Q: What does HSE06 on r²SCAN geometries give for a Zn atom (bonded to 5 O and 1 H; to 5 O without the defect; 1.91 Å from the defect) at interstitial H (charge -1; as H on metal; nearest metals Ga at 1.7 Å, Zn at 1.9 Å, Ga at 2.5 Å, Ga at 2.6 Å and Ga at 3.2 Å) in amorphous In-Ga-Zn-O (In:Ga:Zn = 1:4:1) (remark: such values missed their lab check; a learned potential made the glass; usually not the lowest form at this charge)?
A: The ⁶⁷Zn quadrupole coupling constant (C_Q) is 9.4 MHz.

Task: estimate the r2SCAN meta-GGA result for Cl off-centre on a vacant Al site in CuAl2 [I4/mcm] (θ phase structure, 96-site supercell) (remark: not checked against measurements; the lone Cl has another site of nearly the same energy).
Answer: site-preference energy vs. off-center Cl in an Cu vacancy, Al-rich limit 1.08 eV and site preference energy relative to interstitial Cl, in the Al-rich limit 0.20 eV

Task: estimate the HISS result for a near-interface interstitial H atom in the Al2O3-on-Al0.25Ga0.75N(0001) stack (4.6 Å into the amorphous Al2O3 from interface 2, the N face, (000-1), of Al0.25Ga0.75N against Al2O3, bonded to 1 O at charge +1, bonded to 1 Al at charge -1) (remark: one site in one model; shallow levels aren't counted; its depth differs with its charge).
Answer: most stable defect charge state with the Fermi energy at the valence-band maximum of Al0.25Ga0.75N 1 e and stable charge q at the Al0.25Ga0.75N conduction-band edge Fermi level position -1 e

Q: What does r²SCAN+rVV10//rev-vdW-DF2 give for the reaction H2* → 2 H* on Al-terminated Al3Ta(110) precovered with 6.5 I per nm² (1.4 nm² cell) (remark: the same calculation in rev-vdW-DF2 missed its lab check on clean surfaces' barriers; the layer has a lower arrangement that the search missed; the layer rearranges into a higher form than its reference, and a lower one may exist; the saddle is mainly another motion than the bond's breaking; it binds differently on the clean surface)?
A: The ΔEa,app (covered − clean), with gas-phase reference states is -0.13 eV.

Q: What does r2SCAN meta-GGA give for an In atom (bonded to 6 O; 3.66 Å from the defect) at interstitial H (charge -1; as H on metal; nearest metals Zn at 1.6 Å, Zn at 2.2 Å, Zn at 2.7 Å, In at 2.8 Å and Zn at 3.0 Å) in amorphous indium-zinc oxide (2:1 In:Zn) (remark: such values missed their lab check, which had only other elements; a learned potential made the glass; usually not the lowest form at this charge; includes a lasting rearrangement of the glass)?
A: The C_Q(¹¹⁵In) is 163 MHz and the η (EFG) is 0.54.

Q: What does ωB97M-V//ωB97X-D3(BJ) give for the gas-phase dissociative electron attachment e⁻ + TiPh(OMe)3 → Ti(OMe)3⁻ + Ph (remark: not checked against measurements)?
A: The 0 K thermochemical limit for the reaction is 2.71 eV.

Q: What does binary-encounter-Bethe (BEB) theory on G0W0 levels//ωB97X-D3(BJ) give for gaseous BCl2(OH2) (name: aquadichloroboron) (remark: this method missed its lab check)?
A: The maximum total ionisation cross section by electron impact is 11.7 Å².

Q: What does r2SCAN meta-GGA give for polar orthorhombic (Pca21) ZrO2 with Ti on 12.5% of the cation sites (clamped to the polar phase's (111) plane at +2% biaxial strain, in its own lowest orientation, one quasi-random Zr28Ti4O64 cell) (remark: not checked against measurements; the best-oriented polar phase is strongly distorted)?
A: The smallest of the three pseudocubic lattice parameters is 5.063 Å, the intermediate pseudocubic lattice constant is 5.095 Å and the longest pseudocubic lattice constant is 5.365 Å.